Calculated properties

triclinic Lu₂TaNbO₈ (P1̄, #2), (2+2) SL
functional: r2SCAN
directionally averaged hole effective mass (harmonic mean): 1.815 mₑ

rhombohedral Y₂CSe (R3m, #160)
functional: r2SCAN
directionally averaged hole effective mass (harmonic mean): 0.602 mₑ

monoclinic NaAgCd₂In₂S₆ (Pc, #7), (2+2) SL
functional: r2SCAN
directionally averaged hole effective mass (harmonic mean): 0.897 mₑ

LaYAl2O6 (P4/mmm), 2 + 2 superlattice
functional: HSE06
directionally averaged hole effective mass (harmonic mean): 0.941 mₑ
median optical transition energy: 11.04 eV

Ge4N4SO (Cm)
functional: r2SCAN
directionally averaged hole effective mass (harmonic mean): 2.082 mₑ

tetragonal SiGeS₄ (I4̄, #82), (1+1) SL
functional: optB88-vdW
remark: doubtful: it relaxed to a cell whose proportions differ from the given one's by over 8%
directionally averaged hole effective mass (harmonic mean): 1.181 mₑ
G_Hill: 19.75 GPa
Young's modulus (Voigt–Reuss–Hill average): 48.64 GPa
max. Γ phonon freq. (computed cell): 503.8 cm⁻¹
Voigt-Reuss-Hill Poisson ratio ν_VRH: 0.231
longitudinal wave velocity of the polycrystalline aggregate: 4.515 km s⁻¹

orthorhombic BaSrSn₂N₄ (P222₁, #17), (2+2) SL
functional: HSE06
directionally averaged hole effective mass (harmonic mean): 1.134 mₑ

monoclinic CsKCAs₂ (Cm, #8), (1+1) SL
functional: r²SCAN+D3(BJ)
remark: doubtful
directionally averaged hole effective mass (harmonic mean): 1.194 mₑ

orthorhombic Cd₄MgHgSe₄Te₂ (Pmm2, #25), (1+1) SL
functional: MS2
directionally averaged hole effective mass (harmonic mean): 0.259 mₑ

monoclinic potassium tetrachloroaurate (C2/c, #15)
functional: r2SCAN
directionally averaged hole effective mass (harmonic mean): 2.403 mₑ

triclinic AsPTe₂S₄ (P1, #1), (1+1) SL
functional: PBEsol
remark: doubtful
directionally averaged hole effective mass (harmonic mean): 0.707 mₑ

monoclinic V₂CoIrNi₂Si₆ (Pm, #6), (1+1) SL
functional: r2SCAN
remark: doubtful: the gap is so narrow that the bands may be inverted
directionally averaged hole effective mass (harmonic mean): 1.518 mₑ